## monoclinic CoNbO4 (space group C2/m, No. 12)
r2SCAN+U results
dν/dP of the highest-wavenumber mode: 5.8 cm-1/GPa
Grüneisen parameter γi of the highest-wavenumber mode: 1.19
minimum mode Grüneisen parameter γ_min (ω ≥ 50 cm-1): -1.4
bulk modulus: 193 GPa

## tetragonal Ba2TiSi2O8 (space group P4bm, No. 100)
r²SCAN results
dν/dP of the highest-wavenumber mode: 6.7 cm-1/GPa
Grüneisen parameter γi of the highest-wavenumber mode: 0.53
minimum mode Grüneisen parameter γ_min (ω ≥ 50 cm-1): -0.08
bulk modulus: 83 GPa
expt.: bulk modulus = 77.6 GPa (fresnoite, 298 K, adiabatic)

## monoclinic BaSr5Te6 (space group C2/m, No. 12)
r2SCAN+rVV10 results
dν/dP of the highest-wavenumber mode: 4.8 cm-1/GPa
Grüneisen parameter γi of the highest-wavenumber mode: 1.20
minimum mode Grüneisen parameter γ_min (ω ≥ 50 cm-1): -0.3
bulk modulus: 36 GPa

## 2H-silicon
r²SCAN results
dν/dP of the highest-wavenumber mode: 5.3 cm-1/GPa
Grüneisen parameter γi of the highest-wavenumber mode: 1.00
minimum mode Grüneisen parameter γ_min (ω ≥ 50 cm-1): -1.8
bulk modulus: 97 GPa
expt.: Si (diamond, Fd-3m): bulk modulus = 99 GPa

## tetragonal SrCaZnN2 (space group I4mm, No. 107)
r²SCAN results
dν/dP of the highest-wavenumber mode: 6.2 cm-1/GPa
Grüneisen parameter γi of the highest-wavenumber mode: 0.68
minimum mode Grüneisen parameter γ_min (ω ≥ 50 cm-1): 0.58
bulk modulus: 77 GPa

## tetragonal Sr3Nb2O7 (space group I4/mmm, No. 139)
r²SCAN results
dν/dP of the highest-wavenumber mode: 9.2 cm-1/GPa
Grüneisen parameter γi of the highest-wavenumber mode: 2.34
minimum mode Grüneisen parameter γ_min (ω ≥ 50 cm-1): 0.33
bulk modulus: 157 GPa

## Zr3O (space group R32)
r²SCAN results
dν/dP of the highest-wavenumber mode: 5.8 cm-1/GPa
Grüneisen parameter γi of the highest-wavenumber mode: 1.86
minimum mode Grüneisen parameter γ_min (ω ≥ 50 cm-1): 0.5
bulk modulus: 140 GPa

## rhombohedral Sr2Zr7O16 (space group R-3, No. 148)
r²SCAN results
dν/dP of the highest-wavenumber mode: 5.0 cm-1/GPa
Grüneisen parameter γi of the highest-wavenumber mode: 1.21
minimum mode Grüneisen parameter γ_min (ω ≥ 50 cm-1): 0.89
bulk modulus: 187 GPa

## tetragonal CeOsSi (space group P4/nmm, No. 129)
r²SCAN results
dν/dP of the highest-wavenumber mode: 2.5 cm-1/GPa
Grüneisen parameter γi of the highest-wavenumber mode: 0.54
minimum mode Grüneisen parameter γ_min (ω ≥ 50 cm-1): 0.36
bulk modulus: 78 GPa

## monoclinic La3Ni4Ga2 (space group C2/m, No. 12)
r²SCAN results
dν/dP of the highest-wavenumber mode: 4.2 cm-1/GPa
Grüneisen parameter γi of the highest-wavenumber mode: 1.43
minimum mode Grüneisen parameter γ_min (ω ≥ 50 cm-1): 0.8
bulk modulus: 85 GPa

## cubic Ca4MgAu (space group F-43m, No. 216)
r²SCAN results
dν/dP of the highest-wavenumber mode: 11.4 cm-1/GPa
Grüneisen parameter γi of the highest-wavenumber mode: 1.57
minimum mode Grüneisen parameter γ_min (ω ≥ 50 cm-1): 0.3
bulk modulus: 29 GPa

## rhombohedral Co3Al3Si (space group R-3m, No. 166)
r²SCAN results
dν/dP of the highest-wavenumber mode: 4.4 cm-1/GPa
Grüneisen parameter γi of the highest-wavenumber mode: 1.71
minimum mode Grüneisen parameter γ_min (ω ≥ 50 cm-1): -0.6
bulk modulus: 172 GPa

## rhombohedral ZrAl8C7 (space group R-3m, No. 166)
r²SCAN results
dν/dP of the highest-wavenumber mode: 5.7 cm-1/GPa
Grüneisen parameter γi of the highest-wavenumber mode: 1.16
minimum mode Grüneisen parameter γ_min (ω ≥ 50 cm-1): 0.67
bulk modulus: 179 GPa

## monoclinic NiV2O6 (nickel metavanadate) (space group C2/c, No. 15)
r2SCAN+U results
dν/dP of the highest-wavenumber mode: 5.2 cm-1/GPa
Grüneisen parameter γi of the highest-wavenumber mode: 0.38
minimum mode Grüneisen parameter γ_min (ω ≥ 50 cm-1): -3.1
bulk modulus: 70 GPa

## rhombohedral Ba3In(BO3)3 (space group R-3, No. 148)
r²SCAN results
dν/dP of the highest-wavenumber mode: 5.0 cm-1/GPa
Grüneisen parameter γi of the highest-wavenumber mode: 0.33
minimum mode Grüneisen parameter γ_min (ω ≥ 50 cm-1): -0.06
bulk modulus: 85 GPa

## Nb2CS MAX phase (space group P63/mmc)
r²SCAN results
dν/dP of the highest-wavenumber mode: 3.6 cm-1/GPa
Grüneisen parameter γi of the highest-wavenumber mode: 1.10
minimum mode Grüneisen parameter γ_min (ω ≥ 50 cm-1): 0.78
bulk modulus: 195 GPa

## Gd2CuO4 (space group I4/mmm)
r²SCAN results
dν/dP of the highest-wavenumber mode: 6.4 cm-1/GPa
Grüneisen parameter γi of the highest-wavenumber mode: 1.77
minimum mode Grüneisen parameter γ_min (ω ≥ 50 cm-1): 0.99
bulk modulus: 153 GPa

## pyrite-type silicon diphosphide
r²SCAN results
dν/dP of the highest-wavenumber mode: 3.1 cm-1/GPa
Grüneisen parameter γi of the highest-wavenumber mode: 0.76
minimum mode Grüneisen parameter γ_min (ω ≥ 50 cm-1): 0.51
bulk modulus: 120 GPa
expt.: SiP2 (phase not stated): bulk modulus = 128.4 GPa (298 K)

## orthorhombic MnPd2 (space group Pnma, No. 62)
r²SCAN results
dν/dP of the highest-wavenumber mode: 3.2 cm-1/GPa
Grüneisen parameter γi of the highest-wavenumber mode: 2.25
minimum mode Grüneisen parameter γ_min (ω ≥ 50 cm-1): 1.6
bulk modulus: 153 GPa

## SrSi7N10 (space group Pc)
r²SCAN results
dν/dP of the highest-wavenumber mode: 6.6 cm-1/GPa
Grüneisen parameter γi of the highest-wavenumber mode: 0.90
minimum mode Grüneisen parameter γ_min (ω ≥ 50 cm-1): -1.5
bulk modulus: 164 GPa

## rhombohedral Ti2CN (space group R-3m, No. 166)
r²SCAN results
dν/dP of the highest-wavenumber mode: 3.1 cm-1/GPa
Grüneisen parameter γi of the highest-wavenumber mode: 1.22
minimum mode Grüneisen parameter γ_min (ω ≥ 50 cm-1): 1.22
bulk modulus: 280 GPa

## rhombohedral GeSb2Te4 (GST124) (space group R3m, No. 160)
r2SCAN+rVV10 results
dν/dP of the highest-wavenumber mode: 2.4 cm-1/GPa
Grüneisen parameter γi of the highest-wavenumber mode: 0.40
minimum mode Grüneisen parameter γ_min (ω ≥ 50 cm-1): 0.4
bulk modulus: 30 GPa

## orthorhombic Sc3NiC4 (space group Immm, No. 71)
r²SCAN results
dν/dP of the highest-wavenumber mode: 3.5 cm-1/GPa
Grüneisen parameter γi of the highest-wavenumber mode: 0.63
minimum mode Grüneisen parameter γ_min (ω ≥ 50 cm-1): 0.59
bulk modulus: 184 GPa

## orthorhombic CaNb2O4 (space group Pbcm, No. 57)
r²SCAN results
dν/dP of the highest-wavenumber mode: 4.1 cm-1/GPa
Grüneisen parameter γi of the highest-wavenumber mode: 0.94
minimum mode Grüneisen parameter γ_min (ω ≥ 50 cm-1): 0.59
bulk modulus: 164 GPa